DFT results

| compound | case | method | mean in-plane Born effective charge of N (plane normal to c) [e] | average cc component of the Born effective charge tensor of N [e] |
|---|---|---|---|---|
| Ca and Ti co-doped wurtzite GaN (8.33% and 8.33% of cation sites, respectively) | (0001) film at 0% biaxial strain, one quasi-random Ga40Ca4Ti4N48 cell | r2SCAN+rVV10 | -2.72 | -2.88 |